Calculated properties

MgNi3Zn4 (P4/mmm) was studied in r2SCAN, where its unscreened free-carrier plasma energy ħω_p equals 5.97 eV, its smallest principal value of unscreened ħω_p equals 5.38 eV, its lowest bulk plasmon energy equals 13.37 eV, its −ε′/ε″ (633 nm) equals 0.36, its solar-weighted absorptance of an optically thick sample equals 35 % and its visible light transmittance of a 10 nm film equals 37 %.

TiMnRuSi (F$\bar{4}$3m) was studied in r2SCAN, where its titanium 3d occupation number per atom equals 2.9, its mean energy of the filled titanium 3d states measured from the Fermi level equals -2.59 eV, its manganese 3d occupation number per atom equals 6.0, its mean energy of the filled manganese 3d states measured from the Fermi level equals -1.93 eV, its ruthenium 4d occupation number per atom equals 7.5 and its mean energy of the filled ruthenium 4d states measured from the Fermi level equals -3.23 eV.

Within r2SCAN shifted to the HSE06 gap, Ba$_2$PtNpO$_6$ (C2/m) is found to have a RI (589 nm, ⊥ bc plane) of 2.23, a RI at 589 nm (along c) of 2.68 and an index of refraction for b-polarized light (589 nm) of 2.69.

Zr$_2$Co$_3$Pt (R$\bar{3}$m) was studied in r2SCAN, where its volume equals 15.1 Å^3/atom.

NaLaOsH$_6$ (F$\bar{4}$3m) was studied in r2SCAN shifted to the HSE06 gap, where its direct optical absorption onset E$_{onset}$ at 10 μm⁻¹ equals 4.36 eV, its absorption coefficient at 589 nm from direct transitions equals 0.00 per μm and its photovoltaic efficiency limit of a 0.5 μm film from direct optical transitions equals 0.0 %.

Within r2SCAN+rVV10, Ra$_3$Mg$_2$As$_4$ (C2/m) is found to have a Re(ε) at 633 nm of 12 and an imaginary part of the dielectric function at 633 nm of 2.8.

Within r2SCAN, PuZn$_2$P$_2$ (P$\bar{3}$m1) is found to have a mean energy of the filled phosphorus 3p states measured from the Fermi level of -4.07 eV.

Within r2SCAN, NaPuO(AsO$_4$) (C2/c) is found to have a magnitude of m$_s$(Pu) with SOC of 3.31 μB and a net spin magnetic moment including spin–orbit interaction of 3.85 μB per formula unit.

Within r2SCAN+U, BiCrGeO$_6$ (P4$_2$nm) is found to have an E$_{hull}$ of 97 meV/atom, a mass density of 7.25 g cm⁻³ and a ΔH$_f$ (incl. SOC) of -1.621 eV/atom.

Na2TlNbSe4 (Fmm2) was studied in r2SCAN+rVV10 shifted to the HSE06 gap, where its calculated offset of the absorption onset above the band gap equals 0.05 eV, its direct optical absorption onset E$_{onset}$ at 10 μm⁻¹ equals 2.42 eV, its absorption coefficient at 589 nm from direct transitions equals 0.00 per μm and its photovoltaic efficiency limit of a 0.5 μm film from direct optical transitions equals 17.8 %.

IrPtZn$_4$Si$_2$ (P$\bar{6}$m2) was studied in r2SCAN, where its iridium 5d density of states at the Fermi energy per eV per iridium atom equals 0.18, its platinum 5d density of states at the Fermi energy per eV per platinum atom equals 0.11, its zinc 3d density of states at the Fermi energy per eV per zinc atom equals 0.005 and its silicon 3p density of states at the Fermi energy per eV per silicon atom equals 0.22.

BaYAuS3 (Cmcm) was studied in r2SCAN, where its NN Au–S separation equals 2.46 Å, its NN Y–S separation equals 2.78 Å and its NN Ba–S separation equals 3.11 Å.